Calculated properties

MgCu2-type Al₂La, single-crystalline, (111) top surface, in-plane current with I ⟂ [10-1], specularity parameter p = 0 at all surfaces | r2SCAN + a Boltzmann size-effect model (remark: not checked against measurements; its bulk resistivity comes from a calculation that missed its lab check) | electrical resistivity as a 5 nm thin film at 295 K: 67.5 μΩ cm | electrical resistivity as a 10 nm thin film at 295 K: 59.1 μΩ cm | electrical resistivity as a 20 nm thin film at 295 K: 55.1 μΩ cm
B₂CoW₂ (Immm, orthorhombic), single-crystalline, (100) top surface, in-plane current with I ⟂ [010], specularity parameter p = 0 at all surfaces | r2SCAN + a Boltzmann size-effect model (remark: not checked against measurements; its bulk resistivity comes from a calculation that missed its lab check) | electrical resistivity as a 5 nm thin film at 295 K: 40.1 μΩ cm | electrical resistivity as a 10 nm thin film at 295 K: 32.3 μΩ cm | electrical resistivity as a 20 nm thin film at 295 K: 28.3 μΩ cm
ScGe (scandium monogermanide) (Cmcm, orthorhombic), single-crystalline, specularity parameter p = 0, average over crystal orientations | PBEsol + a Boltzmann size-effect model (remark: not checked against measurements; its bulk resistivity comes from a calculation that missed its lab check) | electrical resistivity as a 5 nm thin film at 295 K: 63.6 μΩ cm | electrical resistivity as a 10 nm thin film at 295 K: 47.8 μΩ cm | electrical resistivity as a 20 nm thin film at 295 K: 39.6 μΩ cm | electrical resistivity as a 50 nm thin film at 295 K: 34.9 μΩ cm
β-zirconium monosilicide (Cmcm, orthorhombic), single-crystalline, specularity parameter p = 0, average over crystal orientations | RPBE + a Boltzmann size-effect model (remark: not checked against measurements; its bulk resistivity comes from a calculation that missed its lab check) | electrical resistivity as a 5 nm thin film at 295 K: 36.4 μΩ cm | electrical resistivity as a 10 nm thin film at 295 K: 25.8 μΩ cm | electrical resistivity as a 20 nm thin film at 295 K: 19.8 μΩ cm | electrical resistivity as a 50 nm thin film at 295 K: 16.0 μΩ cm
L12 ZrRh3 (Pm-3m), (110) top surface, current along [001], single crystal with fully diffuse surfaces | r2SCAN + a Boltzmann size-effect model (remark: not checked against measurements; its bulk resistivity comes from a calculation that missed its lab check) | electrical resistivity as a 5 nm thin film at 295 K: 17.7 μΩ cm | electrical resistivity as a 10 nm thin film at 295 K: 14.8 μΩ cm | electrical resistivity as a 20 nm thin film at 295 K: 13.3 μΩ cm
Ge₂Ni₂Y (I4/mmm, tetragonal), single-crystalline, specularity parameter p = 0, average over crystal orientations | RPBE + a Boltzmann size-effect model (remark: not checked against measurements; its bulk resistivity comes from a calculation that missed its lab check) | electrical resistivity as a 5 nm thin film at 295 K: 39.8 μΩ cm | electrical resistivity as a 10 nm thin film at 295 K: 33.3 μΩ cm | electrical resistivity as a 20 nm thin film at 295 K: 30.0 μΩ cm | electrical resistivity as a 50 nm thin film at 295 K: 28.1 μΩ cm
Pd₂Ta (Immm, orthorhombic), single-crystalline, (011) top surface, in-plane current with I ⟂ [100], specularity parameter p = 0 at all surfaces | r2SCAN + a Boltzmann size-effect model (remark: not checked against measurements; its bulk resistivity comes from a calculation that missed its lab check) | electrical resistivity as a 5 nm thin film at 295 K: 52.8 μΩ cm | electrical resistivity as a 10 nm thin film at 295 K: 40.1 μΩ cm | electrical resistivity as a 20 nm thin film at 295 K: 33.3 μΩ cm
Al₂Mg (I4₁/amd, tetragonal), single-crystalline, (111) top surface, in-plane current with I ⟂ [1-10], specularity parameter p = 0 at all surfaces | r2SCAN + a Boltzmann size-effect model (remark: not checked against measurements; its bulk resistivity comes from a calculation that missed its lab check) | electrical resistivity as a 5 nm thin film at 295 K: 15.7 μΩ cm | electrical resistivity as a 10 nm thin film at 295 K: 11.1 μΩ cm | electrical resistivity as a 20 nm thin film at 295 K: 8.65 μΩ cm